Task: estimate the DFT (r2SCAN) result for Ti4PdSi in #124.
Answer: bare Drude plasma energy 2.03 eV, smallest principal value of unscreened ħω_p 1.88 eV, lowest-energy plasmon 15.36 eV, −ε′/ε″ (633 nm) 0.12, solar absorptivity of the opaque material 42 % and luminous transmittance of a 10 nm thick film 26 %

Q: What does DFT (r2SCAN) give for Sc4As2PS in #10?
A: The Sc 3d partial density of states at the Fermi level per eV per Sc atom is 0.37, the As 4s partial density of states at the Fermi level per eV per As atom is 0.001, the As 4p partial density of states at the Fermi level per eV per As atom is 0.063, the P 3p partial density of states at the Fermi level per eV per P atom is 0.055 and the S 3p partial density of states at the Fermi level per eV per S atom is 0.041.

Task: estimate the DFT (r2SCAN) result for FeIr5 in #123.
Answer: Fe 3d partial density of states at the Fermi level per eV per Fe atom 0.55 and Ir 5d partial density of states at the Fermi level per eV per Ir atom 0.79

Task: estimate the r2SCAN+rVV10 result for the Mössbauer hyperfine parameters of 119Sn in BaSrSn2Sb in #44.
Answer: ⟨δ⟩ relative to CaSnO3 or SnO2 2.15 mm/s

Task: estimate the r2SCAN+U result for Ni2V8O15 in #15.
Answer: spontaneous magnetization 0.47 T and spin polarization P at the Fermi energy 100 %

Task: estimate the DFT (r2SCAN) result for NbAuZn4 in #191.
Answer: DOS(EF) 0.35 per eV per atom

Q: What does hybrid DFT (HSE06) give for Ac3Al2VO9 in #164?
A: The calculated band gap is 2.90 eV.

Q: What does r2SCAN+U give for Na2CoCl4 in #62?
A: The electric field gradient (EFG) Vzz at cobalt nuclei is 0.50 ×10²¹ V/m², the Co-site field-gradient asymmetry parameter is 0.69, the magnitude of CQ(Co) is 5.13 MHz and the highest nuclear quadrupole resonance frequency of cobalt is 1.04 MHz.